Calculated properties

We ran PW91 on the alpha-WP2 (100) surface (11.1 Å thin film) and found that its work function φ is 4.56 eV.
When a (110) surface slab of Au (around 9 Å in thickness) is calculated with DFT (LDA), the work function φ is 5.40 eV.
We ran DFT (PBE) on the (100) surface of HfCoNiSi2 (I-4m2) (7.4 Å film) and found that its work function φ is 4.19 eV.
We ran rev-vdW-DF2 on an isolated sheet of rhombohedral GeGaSbTe4 (R3m) (1L nanosheet) and found that its work function φ is 5.20 eV.
When the (110) surface of Ni2GeSi (Pmm2) (6.8 Å film) is calculated with DFT (PBEsol), the work function φ is 4.80 eV.
We ran DFT (PBE) on the tetragonal WSi2 (001) surface (I4/mmm) (7.8 Å thin film) and found that its work function φ is 4.54 eV. Experimentally, WSi2 (I4/mmm) has a work function of 4.62 eV.
When the tetragonal NbAs (100) surface (I41md) (6.9 Å thin film) is calculated with hybrid DFT (HSE06), the work function φ is 4.73 eV.
We ran DFT (PBEsol) on the L11 NiCu (10-10) surface (4.3 Å thin film) and found that its work function φ is 4.88 eV.
When the (11-20) surface of RhCo (R-3m) (3.9 Å film) is calculated with DFT (PBEsol), the work function φ is 4.41 eV.
When the monoclinic NiBi2 (001) surface (C2/m) (10.9 Å thin film) is calculated with DFT (LDA), the work function φ is 4.18 eV.
We ran DFT (LDA) on the monoclinic HfTiGeSi3 (100) surface (C2) (6.4 Å thin film) and found that its work function φ is 4.36 eV.
When the monoclinic Ru3Rh4 (100) surface (C2/m) (4.5 Å thin film) is calculated with DFT (PBE), the work function φ is 4.68 eV.
When a (10-10) surface slab of TaNbN2 (ca. 10 Å thick, outermost nitrogen exchanged for carbon) is calculated with DFT (PBE), the work function φ is 4.51 eV.
When the cubic YHg (110) surface (Pm-3m) (15.6 Å thin film) is calculated with DFT (r2SCAN), the work function φ is 3.62 eV.
We ran DFT (PBEsol) on the (11-20) surface of rhombohedral Bi (R-3m) (11.4 Å film) and found that its work function φ is 4.15 eV. In the lab, Bi (R-3m) shows a work function of 4.4 eV (average over several experimental determinations).
We ran DFT (PBE) on the cubic NiSi2 (111) surface (Fm-3m) (15.6 Å thin film) and found that its work function φ is 4.51 eV. Measurements on NiSi2 (Fm-3m) find a work function of 5.03 eV.
When the hexagonal WN (10-10) surface (P63/mmc) (4.9 Å thin film) is calculated with DFT (PBE), the work function φ is 4.97 eV. When WN (phase not stated) is measured, the work function is 5 eV.
When an isolated sheet of CdI2-type FeI2 (3-layer stack) is calculated with DFT (LDA) (remark: not the ground state), the work function φ is 5.03 eV.
We ran DFT (PBE) on the (001) surface of WMo2 (Fmmm) (6.7 Å film) and found that its work function φ is 4.61 eV.
When a sheet of PtTe (R-3m) (3 layers) is calculated with PBE+D3(BJ), the work function φ is 4.51 eV.
We ran DFT (PBE) on a (110) film of Al2Cu (about 12 Å thick, with Sn for the outermost Al) and found that its work function φ is 4.22 eV.
When a sheet of HfSnS2Se2 (Pm) (2 layers) is calculated with PBE+D3(BJ) (remark: doubtful), the work function φ is 5.83 eV.
We ran DFT (LDA) on a (10-10) surface slab of Ta2C (ca. 8 Å thick, outermost tantalum exchanged for niobium) and found that its work function φ is 2.98 eV.
We ran DFT (PBEsol) on the rhombohedral Au2In3Sn (11-20) surface (R3m) (7.0 Å thin film) and found that its work function φ is 4.30 eV.
We ran DFT (PBE) on the (110) surface of Ti2ZnSi (Pmmm) (4.5 Å film) and found that its work function φ is 4.50 eV.
When an isolated sheet of monoclinic HfSnSe2Te2 (Pm) (1L nanosheet) is calculated with rev-vdW-DF2 (remark: doubtful), the work function φ is 5.56 eV.
When the cubic Li2PdGa (110) surface (F-43m) (6.4 Å thin film) is calculated with DFT (LDA), the work function φ is 3.85 eV.
We ran DFT (PBEsol) on the monoclinic SrGa2Al2 (010) surface (C2/m) (6.6 Å thin film) and found that its work function φ is 3.93 eV.
When a (100) surface slab of AgIn (~7 Å thick, indexed on the ordered crystal's axes) is calculated with r2SCAN+rVV10, the work function φ is 4.30 eV.
When the orthorhombic PdNiSi (010) surface (Amm2) (5.6 Å thin film) is calculated with DFT (PBEsol), the work function φ is 4.88 eV.
We ran DFT (LDA) on the B27 TiSi (001) surface (7.4 Å thin film) and found that its work function φ is 4.28 eV.
When a (10-10) surface slab of PtCuSn2 (ca. 11 Å thick, outermost tin exchanged for lead) is calculated with DFT (PBE), the work function φ is 3.91 eV.